PbBiSe2Br (C2/m) by HSE06 => calculated least direct gap 1.72 eV, density 6.68 g/cm³, energy above competing phases 19 meV/atom
C15 CaIr2 (Fd-3m) by r²SCAN => volume 17.8 Å³/atom
CaZrN2 (I41/amd), temperature: 1600 by PET-MAD corrected by r2SCAN, by classical dynamics at 300 K => linear thermal expansion at 300 K in dynamics under a potential corrected by DFT 8.7 10⁻⁶/K
theophrastite (nickelous hydroxide) by r2SCAN+U+rVV10 => shear modulus 46 GPa, Young's modulus 115 GPa
antiperovskite Ti3InN by r²SCAN => bulk modulus 154 GPa
Sc4PdZn3 (P4/mmm) by revTPSS => magnetic moment 0.00 μB/atom
Zr6C3O2 (C2/m) by r²SCAN => formation energy -1.69 eV/atom
NbMn2B4 (Immm) by r²SCAN => volume 8.9 Å³/atom
LiSrB3S6 (Cc) by diffusion Monte Carlo on cohesion (with LDA's fixed nodes) => cohesive energy by diffusion Monte Carlo 4.63 eV per atom
RbInTe (Cmcm), (010) surface by r²SCAN => work function 1.91 eV
orthorhombic CaTiO3 (Pnma) by r²SCAN => density 4.05 g/cm³, energy above competing phases -32 meV/atom, cohesive energy 6.51 eV/atom [measured: density 4.1 g/cm³ (orthorhombic)]
VFe4Co (P4/mmm) by r²SCAN => volume 11.8 Å³/atom
Mg5SeS4 (I4/mmm) by diffusion Monte Carlo on cohesion (with LDA's fixed nodes, against r2SCAN) => correction by diffusion Monte Carlo to the cohesive energy -0.06 eV per atom
BiFeO4 (I41md) by r2SCAN+U => formation energy -1.26 eV/atom
Ni2GaGe3 (P-4m2) by r²SCAN => shear modulus 42 GPa, Young's modulus 112 GPa
Si3Te2S (P-3m1) by r2SCAN+rVV10 => formation energy 0.23 eV/atom
BaGaF5 (P212121) by r²SCAN => formation energy -3.53 eV/atom
MgVO3 (Cmcm) by HSE06 => calculated band gap 4.03 eV
Cr2Rh5 (201) (C2/c) by r²SCAN => surface energy 2.16 J/m2
orthorhombic CaVO3 (Pnma) by DFT (HSE06) => band gap of the HSE06 run from which G0W0 starts 1.79 eV
NaLaNb2O7 (I-4m2) by r²SCAN => volume 14.7 Å³/atom
cupric iodate (Cu(IO3)2) (P21/m) by r2SCAN+U+rVV10 (remark: the magnetic order is undecided) => largest atomic moment 0.74 μB, magnetisation 0.09 T, lead of parallel spins over the best other order 0.0 meV per magnetic atom
Cu2ZnCl4 (I-42m) by HSE06 => calculated least direct gap 3.18 eV
NbFeB (P-62m) by r²SCAN => shear modulus 169 GPa, Young's modulus 410 GPa